Formula  Symmetry  Theory  Magnetization M [Bohr magnetons per atom]
RuNiSi2  P2_1  r²SCAN  0.00
Sn2AuPt  P-3m1  r2SCAN+rVV10  0.00
TiAlY5Si5O21  P1  PBE0  0.00
CuSc2LiRb4P4  Pmm2  r2SCAN+rVV10  0.00
Ta4Ni5O15  R-3  r²SCAN  0.00
Al4In4SbAs7  P2  r2SCAN+rVV10  0.00
NbTlB2O6  Pna2_1  r²SCAN  0.00
NbInRa2O6  Fm-3m  r²SCAN  0.00